{"formula": "β-Si3N4(0001) with surface group densities of 6.0 nm⁻² (OH) and 6.0 nm⁻² (NH)", "case": "bis(acetylacetonato)dicarbonylruthenium adsorbed, supercell area of 1.50 nm²", "xc": "optB88-vdW//r²SCAN+rVV10", "remark": "not checked against measurements; the slab has a lower form", "adsorption energy for molecular (undissociated) adsorption, negative if favorable [eV]": -1.08}
{"formula": "clean W(110) surface", "case": "bis(cyclopentadienyl)dimethylhafnium adsorbed on a full inhibitor layer of pyridine (bound by pyridine → C5H4N* + ½ H2; 4.7 per nm²), supercell area of 1.48 nm²", "xc": "r²SCAN+rVV10", "remark": "not checked against measurements", "adsorption energy for molecular (undissociated) adsorption, negative if favorable [eV]": -0.69}
{"formula": "methylated amorphous SiO2 (a model of SiOCH), with 2.8 Si-CH3 and 1.4 OH per nm², carrying the product of O-H* + Ru(tmm)(CO)3 → O-Ru(CO)3(tmm·H)*", "case": "H2 adsorbed, supercell area of 1.45 nm²", "xc": "HSE06-D3(BJ)//r²SCAN+rVV10", "remark": "not checked against measurements; one patch of a glass that a learned potential made; the precursor's own reaction is doubtful; the slab may have a lower form", "adsorption energy for molecular (undissociated) adsorption, negative if favorable [eV]": -0.08}
{"formula": "clean Ru(0001) surface", "case": "H2O adsorbed on a full inhibitor layer of HCOOH (bound by HCOOH → CHO2* + ½ H2; 7.6 per nm²), supercell area of 1.57 nm²", "xc": "rev-vdW-DF2//r²SCAN+rVV10", "remark": "r2SCAN+rVV10 missed its lab check on layers' densities and losses", "adsorption energy for molecular (undissociated) adsorption, negative if favorable [eV]": -0.85}
{"formula": "amorphous HfO2 with 6.7 OH per nm²", "case": "H2 adsorbed on a full inhibitor layer of ethanol (bound by EtOH + OH* → C2H5O* + H2O; 5.9 per nm²), 1.19 nm² cell", "xc": "rev-vdW-DF2//r²SCAN+rVV10", "remark": "r2SCAN+rVV10 missed its lab check on layers' densities and losses; one patch of a glass that a learned potential made; the reference surface relaxed to a lower form", "adsorption energy for molecular (undissociated) adsorption, negative if favorable [eV]": -0.10}
{"formula": "amorphous Al2O3 with 7.2 OH per nm²", "case": "MoOCl4 adsorbed on a full inhibitor layer of aniline (bound by aniline + OH* → C6H6N* + H2O; 4.5 per nm²), 1.11 nm² cell", "xc": "HSE06-D3(BJ)//r²SCAN+rVV10", "remark": "not checked against measurements; its electronic state is in doubt; one patch of a glass that a learned potential made; the adsorbed precursor is ionized, so this holds only at about one per cell; the slab has a lower form", "adsorption energy for molecular (undissociated) adsorption, negative if favorable [eV]": -0.74}
{"formula": "clean (100)-oriented TiN surface", "case": "RuO4 adsorbed on a full inhibitor layer of pyrrole (bound by pyrrole → C4H4N* + ½ H2; 3.9 per nm²), supercell area of 1.78 nm²", "xc": "optB88-vdW//r²SCAN+rVV10", "remark": "not checked against measurements; the inhibitors move aside, over an unknown barrier", "adsorption energy for molecular (undissociated) adsorption, negative if favorable [eV]": -4.89}